First-principles data

Crystal  System  Functional  Remark  Transition level above valence band of β-Ga2O3 (+1/-1) [eV]
interstitial H near the interface of amorphous Al2O3 on β-Ga2O3(-201)  0.0 Å into the β-Ga2O3 from interface 2, bonded to 1 O at charge +1, bonded to 1 Ga at charge -1  HISS  one site in one model; its depth differs with its charge; the same calculation in HSE06 missed its lab check  4.72